DFT results

We ran r2SCAN+rVV10 on a Cmcm La3TaO7(001)/F-43m ZrCoBi(110) stack and found that its W_sep is 1.67 J/m², its minimum distance across the interface d_min is 1.98 angstrom and its interface dipole is -0.49 eV.